| crystal | case | theory | computed band gap Eg [eV] | experimental value |
|---|---|---|---|---|
| chalcopyrite copper gallium diselenide | (110) facet, t_film = 4.0 Å | HSE06+D3(BJ) | 2.8 | bulk CuGaSe2 (chalcopyrite, I-42d): band gap 1.63 eV (298 K) |